First-principles data

Q: What does r²SCAN+rVV10 give for La4PTeS2 (P2/m, monoclinic)?
A: The lightness (L*) is 46, the a* is -7, the b* (CIELAB color) is -15 and the chroma (C*ab) is 16.

Q: What does r²SCAN+rVV10 give for Tl4Nb2S11 (P-1, triclinic)?
A: The Bader partial charge averaged over Tl sites is 0.67 e, the Bader partial charge averaged over Nb sites is 1.94 e and the Bader partial charge averaged over S sites is -0.60 e.

Task: estimate the r2SCAN result for Sc4BiPTe2 (P2/m, monoclinic).
Answer: λ_dip (reflectance) 550 nm and dip reflectance 33 %

Task: estimate the r²SCAN+rVV10 result for K2ZrAs2 (Ibam, orthorhombic).
Answer: E_hull 41 meV/atom, crystal binding energy relative to isolated atoms 3.63 eV atom⁻¹ and volumetric mass density 3.15 g/cm³

Task: estimate the r2SCAN result for PdAu2Bi2 (C2/m).
Answer: E_form -0.07 eV atom⁻¹

Task: estimate the r2SCAN result for Rb2W2O7 (Pbam).
Answer: calculated SOC-corrected minimum direct gap 3.20 eV

Task: estimate the r²SCAN+rVV10 result for CuV2Te4 (Fd-3m).
Answer: average QTAIM atomic volume of Cu 16.3 Å3, average QTAIM atomic volume of V 12.0 Å3 and average QTAIM atomic volume of Te 33.5 Å3

Q: What does r2SCAN give for V6CrRh (Cmmm, orthorhombic)?
A: The average QTAIM atomic volume of V is 11.7 Å3, the average QTAIM atomic volume of Cr is 13.7 Å3 and the average QTAIM atomic volume of Rh is 19.8 Å3.

Q: What does r2SCAN give for ScPaVO6 (C2, monoclinic)?
A: The magnetic moment at the V site is 0.75 Bohr magnetons.

Task: estimate the r2SCAN result for TiNbVMo (F-43m).
Answer: real part of the dielectric constant at a wavelength of 633 nm 1.9 and ε2 at 633 nm 20

Task: estimate the r²SCAN+rVV10 result for C15H17AgN2O2S (P-1, triclinic).
Answer: electric field gradient (EFG) Vzz at sulfur nuclei 2.01 ×10²¹ V/m², sulfur electric field gradient (EFG) asymmetry parameter 0.31, S quadrupolar coupling constant CQ (absolute value) 3.37 MHz and highest S NQR frequency 1.71 MHz

Q: What does r2SCAN give for LiLaNp2O8 (Cmmm, orthorhombic)?
A: The magnetic moment per atom is 0.00 μ_B/atom.

Task: estimate the r²SCAN+SOC result for Sr2Fe(CN)2 (Ibam).
Answer: spin-splitting energy ΔE (VB) 0.00 meV, valence-band spin-splitting strength αv 0.00 eV Å, conduction-band spin splitting Δc 0.00 meV and coefficient α of the linear-in-k spin splitting in the conduction band 0.00 eV Å

Task: estimate the r2SCAN result for AgGa5Al2 (P1, triclinic).
Answer: elastic stiffness constant C11 105 GPa, elastic stiffness constant C12 62.4 GPa, elastic stiffness constant C13 49.7 GPa, elastic stiffness constant C22 99.8 GPa, elastic stiffness constant C23 54.7 GPa and elastic stiffness constant C33 100 GPa

Q: What does r2SCAN give for Ba8In2Ga (C2/m, monoclinic)?
A: The plasma frequency ωp is 1.22 eV, the root-mean-square Fermi velocity is 2.21 ×10⁵ m/s, the ρ0 × λ is 79.4 ×10⁻¹⁶ Ω m², the minimum plasma frequency is 1.12 eV, the plasma frequency along the direction where it is highest is 1.37 eV and the figure of merit ρλ along the optimal transport axis is 69.3 ×10⁻¹⁶ Ω m².

Task: estimate the HSE06 result for LaAm4O(BO3)3 (Cm).
Answer: calculated energy gap 0.72 eV

Q: What does r²SCAN+U give for Zn3Mn2Ta4O16 (P1, triclinic)?
A: The Bader partial charge averaged over Zn sites is 1.38 e, the Bader partial charge averaged over Mn sites is 1.89 e, the Bader partial charge averaged over Ta sites is 3.01 e and the Bader partial charge averaged over O sites is -1.25 e.

Task: estimate the r2SCAN result for YFe4Ge2 (P42/mnm, tetragonal).
Answer: electric field gradient (EFG) Vzz at yttrium nuclei 2.37 ×10²¹ V/m², yttrium electric field gradient (EFG) asymmetry parameter 0.15, electric field gradient (EFG) Vzz at iron nuclei 0.68 ×10²¹ V/m², iron electric field gradient (EFG) asymmetry parameter 0.46, electric field gradient (EFG) Vzz at germanium nuclei -1.17 ×10²¹ V/m² and germanium electric field gradient (EFG) asymmetry parameter 0.42

Q: What does r2SCAN give for La2GaAl3 (Pmm2, orthorhombic)?
A: The C_abs/V of a small sphere in water (400–700 nm) is 15 μm²/μm³ and the C_abs/V of a small sphere in water (700–1350 nm) is 5.6 μm²/μm³.

Q: What does r²SCAN+rVV10 give for CaIn3Bi2 (C2/c, monoclinic)?
A: The occupied Bi 6p band centre relative to EF is -2.61 eV.

Q: What does r²SCAN+U give for FeRu2O6 (P42/mnm, tetragonal)?
A: The logarithmic volume derivative of the magnetic moment is 0.83 and the inverse volume compressibility is 230 GPa.

Task: estimate the r²SCAN+U result for MgMnV(PO4)2F2 (P-1, triclinic).
Answer: per-atom electron population of the occupied Mn(3d) states 5.1, VBM-referenced center of mass of the occupied Mn 3d partial DOS -2.68 eV, per-atom electron population of the occupied V(3d) states 2.8, VBM-referenced center of mass of the occupied V 3d partial DOS -4.32 eV, per-atom electron population of the occupied P(3p) states 1.0 and VBM-referenced center of mass of the occupied P 3p partial DOS -6.65 eV

Q: What does r²SCAN+rVV10 give for Tl2BaUCl8 (Pmmm, orthorhombic)?
A: The CBM effective mass is 33.00 m_e.

Q: What does r²SCAN+rVV10 give for C8H12Br2O (P-1, triclinic)?
A: The energy separation ΔE to the next valence band is 0.01 eV.

Q: What does r²SCAN+U give for Ta3V(PO4)6 (P1, triclinic)?
A: The average QTAIM atomic volume of Ta is 8.9 Å3, the average QTAIM atomic volume of V is 7.8 Å3, the average QTAIM atomic volume of P is 2.8 Å3 and the average QTAIM atomic volume of O is 16.3 Å3.

Q: What does r2SCAN give for Ca2Zn4In3Ga (P-4m2, tetragonal)?
A: The ρλ product along the least favorable axis is 15.5 ×10⁻¹⁶ Ω m².

Q: What does r2SCAN give for La3Mg3IrAu2 (P-62m, hexagonal)?
A: The bulk modulus B is 66 GPa.

Task: estimate the r²SCAN+SOC result for C10H10F2N6O6 (P21/c, monoclinic).
Answer: spin-splitting energy ΔE (VB) 0.00 meV, valence-band spin-splitting strength αv 0.00 eV Å, conduction-band spin splitting Δc 0.00 meV and coefficient α of the linear-in-k spin splitting in the conduction band 0.00 eV Å

Task: estimate the r2SCAN result for ZrCoSi (P4/nmm, tetragonal).
Answer: inverse volume compressibility 148 GPa

Q: What does r2SCAN give for WRh5Ga4 (P4/mmm, tetragonal)?
A: The per-atom electron population of the occupied Ga(4p) states is 2.1 and the occupied Ga 4p band centre relative to EF is -4.76 eV.

Q: What does r²SCAN+rVV10 give for C17H15N2O2 (Cc, monoclinic)?
A: The atomic volume is 8.8 Å3/atom.

Task: estimate the r²SCAN+rVV10 result for NaPu3Br8 (R-3m, rhombohedral).
Answer: μ_0M_s 0.49 T and Fermi-level spin polarization 100 %